Within DFT (PBEsol), layered hexagonal (held flat) Zn₀.₆₇Mg₀.₃₃O with Se on 4.17% of the anion sites (cell and ions relaxed to zero stress, single Zn₃₂Mg₁₆O₄₆Se₂ SQS cell) (remark: not checked against measurements) is found to have an a-axis lattice parameter of 3.463 Å and a cell parameter c of 4.482 Å.

Within DFT-LDA, Ba-substituted m-phase HfO₂ (P21/c) with a Ba cation fraction of 6.25% and a compensating O-vacancy fraction of 3.12% (polar-phase (001) in-plane lattice, ε∥ = -2%, this phase in its lowest-energy epitaxial orientation, single quasirandom Hf₃₀Ba₂O₆₂ supercell) (remark: not checked against measurements; the monoclinic phase is strongly distorted) is found to have an εr^S (static, mean) of 18.9, an out-of-plane static dielectric constant (constant strain, long axis parallel to the film normal, twofold axis perpendicular to it) of 16.9, an ε∞ (mean) of 4.96, a lowest eigenvalue of the clamped static dielectric tensor of 16.2, an intermediate principal value of the clamped static dielectric tensor of 17.4 and a largest principal low-frequency dielectric constant, clamped (fixed strain) of 23.0.

Within r2SCAN meta-GGA, interfacial diffusion of Nb at the Mo(110)/TiN(111) coincidence interface with Ti-terminated TiN (14:13 supercell match, relative rotation 0.8°, with the strain (0.2% and -2.7%) applied to TiN) (remark: this method missed its lab check; an idealized interface) is found to have a segregation energy from the Mo lattice interior, most stable bulk site as reference (negative = stable segregation) of 0.07 eV.

Within RPBE//rev-vdW-DF2, the reaction Cu(Me-amd)* → Cu* + Me-amd* on Al/Cu-terminated θ-CuAl2(101) (Me-amd: N,N'-dimethylacetamidinate) (remark: this method puts whole depositions too far uphill) is found to have a reaction energy with each species adsorbed separately of -0.03 eV.

Within transition-state theory on rev-vdW-DF2//r2SCAN+rVV10, the reaction O-VOCl2* + H2O → O-VCl2(OH)2* (addition across a double bond; following O-H* + VOCl3 → O-VOCl2* + HCl; the grafted V is bonded to one O of the surface) on hydroxylated α-cristobalite SiO₂(101) with 4.9 single silanols per nm² (lateral cell area of 1.63 nm²) (remark: not checked against measurements) is found to have a common logarithm of the rate constant in s⁻¹ for the adsorbed reactant to cross the barrier at 300 °C of 2.7 and a common logarithm of the rate constant in s⁻¹ for the adsorbed reactant to cross the barrier at 400 °C of 4.0.

An O atom (bonded to 3 Zr at 2.00 to 2.39 Å; 1.6 Å from the defect's centre; 2.0 Å into the amorphous ZrO2 from the interface) at an O vacancy (charge +1; spin moment 1 μB; 2.8 Å into the amorphous ZrO2 from the interface) in a stack of amorphous ZrO₂ on an amorphous SiO₂ substrate was studied in r2SCAN ΔSCF on HSE06 geometries (remark: atoms' shifts narrowly missed their lab check; one small model of the interface; the mean of any spin-split line; includes a wider rearrangement of the stack; atoms move off their sites), where its O 1s core-level shift with respect to the mean binding energy in the interior of a-ZrO₂ without the defect equals -0.17 eV.

Within transition-state theory on RPBE//r2SCAN+rVV10, the reaction O-H* + TaF5 → O-TaF4* + HF (first ligand exchange) on hydroxylated m-HfO₂(1̄11) (2.3 terminal OH nm⁻², 2.3 bridging OH nm⁻²) (lateral cell size 1.31 nm²) (remark: r2SCAN+rVV10 missed its lab check on barriers; a higher saddle may lie on the way; a lower path may exist; the products lie above the transition state) is found to have a lg(k/s⁻¹) for passage over the barrier from the adsorbed state at 100 °C of -1.4, a lg(k/s⁻¹) for passage over the barrier from the adsorbed state at 200 °C of 1.6, a lg(k/s⁻¹) for passage over the barrier from the adsorbed state at 300 °C of 3.5 and a lg(k/s⁻¹) for passage over the barrier from the adsorbed state at 400 °C of 4.8.

Within G0W0@ωB97X-D3(BJ)//ωB97X-D3(BJ), gaseous MoCp2Me (name: bis(cyclopentadienyl)(methyl)molybdenum) (remark: not checked against measurements) is found to have an electron binding energy of occupied level 7, numbered downward from the highest with degenerate levels taken together of 9.6 eV, an electron binding energy of occupied level 8, numbered downward from the highest with degenerate levels taken together of 9.8 eV, an electron binding energy of occupied level 9, numbered downward from the highest with degenerate levels taken together of 12.2 eV, an electron binding energy of occupied level 10, numbered downward from the highest with degenerate levels taken together of 12.6 eV, an electron binding energy of occupied level 11, numbered downward from the highest with degenerate levels taken together of 12.7 eV and an electron binding energy of occupied level 12, numbered downward from the highest with degenerate levels taken together of 13.1 eV.

Y2O3 (Ia-3) (bixbyite-type structure, in tension along [110], other stresses relaxed) was studied in r2SCAN meta-GGA (remark: not checked against measurements), where its critical engineering strain εc at peak tensile stress equals 17.5 %.

A freestanding 1.19 nm thick membrane with (0001) surface orientation, made of Co (P6₃/mmc) (slab of 6 atomic layers, ordered H adlayer (9.6 atoms/nm²) on the top surface) was studied in r2SCAN on rescaled PBEsol geometries (remark: this method missed its lab check on elements' work functions), where its mean work function φ (upper and lower surfaces) equals 4.92 eV.

Within harmonic transition-state theory on optB88-vdW//rev-vdW-DF2, the reaction CH2C(CH2)N* → CH2C(CH)N* + H* on Al/Cu-terminated η2-CuAl(001) (axes b < c < a) (remark: the same calculation in rev-vdW-DF2 missed its lab check on barriers; the surface itself rearranges) is found to have a log10 of the reverse rate constant in s⁻¹ at 300 °C, per site at unit coverages of 4.4.

the reaction of the F⁻ anion with Zr(OH)₃–OZr(OH)₃ (model compound for ZrO₂) that cleaves the Zr–O linkage in water (plus 6 explicit H2O, etchant conc. 1 M, route beginning with attachment of the incoming group to the metal) was studied in ωB97M-V/SMD//B3LYP-D4 (remark: this method missed its lab check; includes the metal's uptake of water; the metal may hold too few waters; forms with a further bridge, which can be much lower, were left out), where its relative Gibbs energy of the pre-reactive complex (25 °C, separated reactants as zero) equals -93.2 kJ mol⁻¹, its G_rel of the 1st TS (forming Zr–F bond, 25 °C, zero at separated reactants) equals -57.9 kJ mol⁻¹, its ΔG(INT) relative to isolated reactants (bond unbroken, new metal-bound group other than H₂O, T = 25 °C) equals -128.6 kJ mol⁻¹, its ΔG(isolated reactants → transition state 2) for cleavage of the Zr–O bond at 25 °C equals -74.5 kJ mol⁻¹ and its ΔG(separated reactants → product complex) at 25 °C equals -110.3 kJ mol⁻¹.